{"compound": "(100)-oriented Si0.5Ge0.5 with a 2×1 surface whose dimer atoms each carry one H", "system": "etch step (*Ge)2(*SiH)Ge• + C2F6(g) → (*Ge)2(*SiH)GeF + CF3(CF2)(g) (the dangling bond taking F from C2F6), 1.22 nm² supercell", "method": "rev-vdW-DF2//r²SCAN+rVV10", "remark": "r2SCAN+rVV10 missed its lab check on barriers; one random arrangement of the alloy; semilocal DFT tends to lower or remove radicals' barriers", "energy barrier from the adsorbed reactants to the transition state [eV]": 1.09, "transition state energy ETS referenced to the free reactants [eV]": 0.87, "activation energy of the reverse reaction starting from the adsorbed products [eV]": 0.60, "max(E_later − E_earlier) over all pairs of states on the reaction pathway, desorption included [eV]": 1.09}
{"compound": "clean copper (111) surface", "system": "reaction Br* + H* → HBr (ligand's removal by adsorbed hydrogen; following HBr → Br* + H*), surface cell area 0.88 nm²", "method": "rev-vdW-DF2//r²SCAN+rVV10", "remark": "not checked against measurements; no saddle was found", "activation energy [eV]": 1.55}
{"compound": "(101) face of α-cristobalite (SiO2) bearing 4.9 single silanols (≡Si–OH) per square nanometre", "system": "reaction O-H* + Nb(OEt)5 → O-Nb(OEt)4* + EtOH (first ligand exchange), 1.63 nm² surface cell", "method": "rev-vdW-DF2//r²SCAN+rVV10", "remark": "r2SCAN+rVV10 missed its lab check on barriers", "Ea (from the adsorbed state) [eV]": 0.02, "transition state energy ETS referenced to the non-interacting reactants [eV]": -1.43, "reverse barrier height measured from the adsorbed product state [eV]": 0.33, "overall barrier Eb (biggest climb from any state to a downstream state, up to and including desorption) [eV]": 0.96}
{"compound": "(0001) face of beta-Si3N4 carrying 6.0 NH2 and 6.0 NH groups per square nanometer", "system": "etch step (*N)2(*NH)SiBr + HF(g) → (*N)2SiBrF···*NH2 (HF adding across the Si-N back bond (to *NH)), 1.50 nm² supercell", "method": "RPBE//r²SCAN+rVV10", "remark": "r2SCAN+rVV10 missed its lab check on barriers; a higher saddle may lie on the way", "energy barrier from the adsorbed reactants to the transition state [eV]": 1.84}
{"compound": "otherwise unpassivated Ge(001)-(2×1)", "system": "reaction SiCl2* → SiCl* + Cl* (decomposition of an adsorbed fragment; the group's Cl moves to a surface Ge atom that is two bonds from its site) bridging the two atoms of one dimer (Ge and Ge), surface cell area 2.56 nm²", "method": "r²SCAN+rVV10", "remark": "this method missed its lab check on barriers", "activation energy [eV]": 0.85, "activation energy of the reverse reaction [eV]": 0.53}
{"compound": "4H-SiC(11-20) passivated with hydrogen except at the sites involved", "system": "reaction SiH2(g) + CH3* → CH2(SiH3)* (insertion in a surface bond) at a surface Si atom, an adjacent C capped with H, A_cell = 1.07 nm²", "method": "HSE06-D3(BJ)//r²SCAN+rVV10", "remark": "not checked against measurements", "Ea (from the adsorbed state) [eV]": 0.80, "transition state energy ETS referenced to the non-interacting reactants [eV]": 0.27, "activation barrier for the reverse reaction [eV]": 3.02}
{"compound": "otherwise clean InN(10-10)", "system": "reaction GaCl2* → GaCl* + Cl* (decomposition of an adsorbed fragment; the group's Cl moves to a surface In atom that is three or more bonds from its site, and its Ga atom bonds to a surface N atom that is two bonds from its site) at two bonded surface atoms (In-H and N-GaCl2), 1.61 nm² cell", "method": "HSE06-D3(BJ)//r²SCAN+rVV10", "remark": "r2SCAN+rVV10 missed its lab check on barriers; the surface rearranged as it relaxed", "energy barrier measured from the start of the path [eV]": 0.27, "activation energy of the reverse reaction [eV]": 0.13}
{"compound": "2×1-reconstructed Si(001), otherwise H-terminated", "system": "reaction Si2Cl6(g) → Si2Cl5* + Cl* (dissociative adsorption) at neighbouring atoms of two dimers in one row (bare Si and bare Si), surface cell area 2.36 nm²", "method": "HSE06-D3(BJ)//r²SCAN+rVV10", "remark": "r2SCAN+rVV10 missed its lab check on barriers", "activation barrier from the adsorbed state [eV]": 0.21, "relative energy of the transition state (zero = separated reactants) [eV]": -0.60, "activation energy of the reverse reaction [eV]": 2.50, "energetic span of the reaction path (largest rise from any state to a later one) [eV]": 0.21}
{"compound": "AlAs(110) (clean surface)", "system": "reaction PH2C(CH3)3(g) → PHC(CH3)3* + H* (dissociative adsorption; PHC(CH3)3 goes to the Al atom and H to the As atom) at two bonded surface atoms (bare Al and bare As), 1.36 nm² surface cell", "method": "rev-vdW-DF2//r²SCAN+rVV10", "remark": "r2SCAN+rVV10 missed its lab check on barriers", "Ea (from the adsorbed state) [eV]": 1.41, "transition state energy ETS referenced to the non-interacting reactants [eV]": 0.14, "activation barrier for the reverse reaction [eV]": 0.61}
{"compound": "adsorbate-free amorphous HfO2", "system": "etch step SF6(g) → F (on 1 Hf) + SF5 (on 1 Hf and 1 O) (SF6 breaking its S-F bond), surface unit cell of 1.19 nm²", "method": "HSE06-D3(BJ)//r²SCAN+rVV10", "remark": "not checked against measurements; a lower path may exist; one patch of a glass that a learned potential made", "intrinsic activation energy (relative to the adsorbed reactant) [eV]": 1.70, "apparent activation barrier relative to the separated reactants [eV]": 1.25, "activation energy of the reverse reaction [eV]": 3.19, "effective barrier, defined as the largest rise from any state to a later state [eV]": 1.70}
{"compound": "amorphous InGaZnO4 with 6.9 OH per nm²", "system": "reaction O-InEt2* + H2O → O-InEt(OH)* + C2H6 (co-reactant's ligand exchange; following O-H* + InEt3 → O-InEt2* + C2H6; the grafted In is bonded to two O of the surface), 1.16 nm² cell", "method": "RPBE//r²SCAN+rVV10", "remark": "r2SCAN+rVV10 missed its lab check on barriers; one patch of a glass that a learned potential made; other bonds change too; the barrier may be largely the molecule's release from another site", "Ea (from the adsorbed state) [eV]": 1.44, "transition state energy ETS referenced to the non-interacting reactants [eV]": 1.15, "reverse barrier height measured from the adsorbed product state [eV]": 1.28}
{"compound": "LiF (100) surface", "system": "ligand transfer F* + CH3OH → OCH3* + HF, which hands OCH3 to a top Li atom (originally bonded to 5 F), surface unit cell of 1.18 nm²", "method": "RPBE//r²SCAN+rVV10", "remark": "r2SCAN+rVV10 missed its lab check on barriers; a higher saddle may lie on the way; a lower path may exist; the saddle may be that of another motion", "intrinsic activation energy (relative to the adsorbed reactant) [eV]": 1.60, "apparent activation barrier relative to the separated reactants [eV]": 1.58, "activation energy of the reverse reaction, measured from the adsorbed products [eV]": 0.45}
{"compound": "bixbyite In2O3(111) ALD starting surface with 3.4 bridging hydroxyls (OH) per nm²", "system": "reaction O-H* + InMe2(dmp) → O-InMe2* + NMe2Pr (first ligand exchange; dmp = 3-dimethylaminopropyl), surface cell area 1.78 nm²", "method": "rev-vdW-DF2//r²SCAN+rVV10", "remark": "r2SCAN+rVV10 missed its lab check on barriers; a higher saddle may lie on the way", "activation barrier from the adsorbed state [eV]": 0.82, "relative energy of the transition state (zero = separated reactants) [eV]": -0.08, "reverse reaction barrier relative to the adsorbed product state [eV]": 1.31}
{"compound": "bare zinc-blende ZnS(110)", "system": "etch step (*Br)(*SH)2ZnBr → the surface without it + ZnBr2(g) (ZnBr2 leaving; once the site has reacted with 2 HBr), surface unit cell of 1.22 nm²", "method": "r²SCAN+rVV10", "remark": "not checked against measurements; no saddle was found", "activation energy [eV]": 1.26}
{"compound": "otherwise H-covered diamond(110)", "system": "reaction SiH3* → SiH2* + H* (decomposition of an adsorbed fragment; the group's H moves to a surface C atom that is bonded to its site) at two bonded surface atoms (C-SiH3 and bare C), 1.07 nm² surface cell", "method": "HSE06-D3(BJ)//r²SCAN+rVV10 with a CCSD(T) cluster correction", "remark": "r2SCAN+rVV10 missed its lab check on barriers; the reference surface relaxed to a lower form", "activation energy [eV]": 1.11, "activation barrier for the reverse reaction [eV]": 1.33}
{"compound": "hydroxylated anatase TiO2(001), OH_t density = 4.7 nm⁻² (t = terminal)", "system": "reaction O-H* + O-Ti(NEt2)3* → (O)2Ti(NEt2)2* + HNEt2 (later ligand exchange; following O-H* + Ti(NEt2)4 → O-Ti(NEt2)3* + HNEt2; the grafted Ti is bonded to one O of the surface), surface cell area 1.28 nm²", "method": "HSE06-D3(BJ)//r²SCAN+rVV10", "remark": "r2SCAN+rVV10 missed its lab check on barriers; may be largely strain; the forward barrier counts from a state in which a bond has already changed", "barrier height with respect to an intermediate [eV]": 0.27, "reverse barrier relative to an intermediate state [eV]": 0.40, "max(Ej − Ei) over all states i and later states j of the reaction path, including the desorbed state [eV]": 0.40}
{"compound": "GaAs (110) surface, otherwise clean", "system": "reaction H* + H* → H2(g) (recombinative desorption) at two bonded surface atoms (Ga-H and Bi-H), surface cell area 1.35 nm²", "method": "RPBE//r²SCAN+rVV10", "remark": "r2SCAN+rVV10 missed its lab check on barriers", "activation energy [eV]": 0.60, "reverse reaction barrier relative to the adsorbed product state [eV]": 1.31}
{"compound": "clean platinum (111) surface", "system": "reaction WF5* → WF4* + F* (further dissociation; following WF6 → WF5* + F*; the grafted W is bonded to one Pt of the surface), surface cell area 1.07 nm²", "method": "RPBE//r²SCAN+rVV10", "remark": "not checked against measurements; its electronic state is in doubt", "activation energy [eV]": 1.13, "activation energy of the reverse reaction [eV]": 0.13}
{"compound": "TeO2 in the amorphous state", "system": "reaction Te-O + NH3 → Te-NH2 + H-O of one molecule with one Te-O bond, site selected for a low-lying product state, Te–O distance 2.12 Å, first shell of 4 O for the attacked Te and 2 Te for the leaving O, Te–O–Te = 141°", "method": "r²SCAN+rVV10", "remark": "barely checked against measurements; a learned potential made the glass; other bonds change too; probably about 0.2 eV too low, to judge by coupled cluster on molecules; the highest of 2 saddles", "E_act with respect to the molecule's most favorable state next to the bond [eV]": 0.05}
{"compound": "pristine AlN(10-10)", "system": "etch step *NH2 + *NH → *N + NH3(g) (NH3 forming from NH2 and a neighbouring NH; once the site has reacted with 3 HBr), 0.93 nm² supercell", "method": "r²SCAN+rVV10", "remark": "not checked against measurements; the initial surface may have a lower form", "activation energy [eV]": 3.14, "activation energy of the reverse reaction starting from the adsorbed products [eV]": 0.30}
{"compound": "bare GaAs(110)", "system": "etch step (*As)2(*AsH)GaBr → the surface without it + GaBr(g) (GaBr leaving; once the site has reacted with 1 HBr), 1.35 nm² cell", "method": "rev-vdW-DF2//r²SCAN+rVV10", "remark": "not checked against measurements; a spin crossing wasn't calculated; a structure isn't fully relaxed; it's only for a move to another site; the saddle may be that of another motion", "activation energy [eV]": 2.24, "activation energy of the reverse reaction starting from the adsorbed products [eV]": 0.99}
{"compound": "amorphous silicon oxycarbide with 9% C and no H (modelled as Si42C10O64)", "system": "reaction Si-C + H2S → Si-SH + H-C of one molecule with one Si-C bond, at the bond with the lowest transition state found", "method": "r²SCAN+rVV10", "remark": "barely checked against measurements; the glass is a bond-switching model; probably about 0.2 eV too low, to judge by coupled cluster on molecules", "E_act with respect to the molecule's most favorable state next to the bond [eV]": 1.98}
{"compound": "α-Al2O3 (1-102) surface without adsorbates", "system": "etch step COF2(g) → COF (on 1 Al and 1 O) + F (on 1 Al) (COF2 breaking its C-F bond), 1.22 nm² supercell", "method": "r²SCAN+rVV10", "remark": "not checked against measurements; no saddle was found; the barrier from the intact adsorbed state is unknown", "activation energy Ea referenced to the path's starting point [eV]": 0.00}
{"compound": "Si2N2O (amorphous, surface groups per nm²: 1.7 NH2, 3.4 OH, 3.4 NH)", "system": "etch step (*NH)2(*O)SiF + HF(g) → (*NH)2SiF2 + *OH (HF breaking the Si-O back bond), starting coordination of the Si site: 1 F at 1.59 Å + 1 O at 1.64 Å + 2 N at 1.69, 1.71 Å, scissile bond 1.64 Å, A_cell = 1.18 nm²", "method": "rev-vdW-DF2//r²SCAN+rVV10", "remark": "r2SCAN+rVV10 missed its lab check on barriers; a higher saddle may lie on the way; its edge-sharing tetrahedra may be unusually reactive; one patch of a glass that a learned potential made; one site of one small amorphous model; the surface is metastable, as it has a lower form", "energy barrier from the adsorbed reactants to the transition state [eV]": 1.79}